With the study of a defect (r2SCAN, along one configuration coordinate), we obtain for zinc at the gallium position in monoclinic Ga2Se3 a FWHM of the defect emission band at 300 K of 0.27 eV and a defect Huang-Rhys factor S of 8.6.
With r2SCANh, we obtain for Si2Te (Cmcm) a calculated lowest direct bandgap of 0.18 eV, a theoretical density of 3.82 g/cm^3 and a formation energy with respect to competing phases of 66 meV atom⁻¹.
With r2SCAN+D4, we obtain for Tm3N2 (R-3m) a B_0 of 117 GPa.
With r²SCAN, we obtain for Cu3SiS4 (I-42m) a cell volume per atom of 17.5 Å³/atom.
Calculations on ilmenite CdTiO3 (R-3) with TASK yield a calculated direct–fundamental bandgap difference (TASK) of 0.06 eV.
With r2SCAN, from the Fermi surface, we obtain for Er3CuAu2Al3 (P-62m) a direction-averaged plasma frequency of 3.99 eV.
Calculations on BaSnF4 (P4/nmm) (element: F) with r2SCAN-L yield an average nuclear shielding constant of fluorine-19 of 180 ppm and a site-to-site variation in ¹⁹F isotropic magnetic shielding of 89 ppm.
With GGA-PBEsol, we obtain for Sc2CoSi2 (C2/m) a theoretical density of 4.35 g/cm^3, a formation energy with respect to competing phases of 4 meV atom⁻¹ and a density of states at the Fermi level of 0.71 per eV per atom.